At the r2SCAN ΔSCF on r2SCAN+rVV10 geometries level, a surface Rh atom (bonded to 9 Rh, and to Hf of the adsorbate; level with the adsorbate-free surface's top heavy atom) beside the adsorbed product of the step Hf(NMe2)4 → Hf(NMe2)3* + NMe2* on bare Rh(111) surface (adsorbate coverage of 1.01 per nm²) (remark: its lab check passed, but had no case like this; the product may have lower forms) shows a core-level Rh 3d5/2 binding energy (from the Fermi level, calibrated to one measured line) of 306.95 eV, a core-level Rh 3d5/2 binding-energy shift (relative to the substrate's own line) of -0.27 eV, an initial-state part of the Rh 3d5/2 shift (relative to the substrate's own line) of -0.51 eV and a final-state (screening) part of the Rh 3d5/2 shift (relative to the substrate's own line) of 0.24 eV.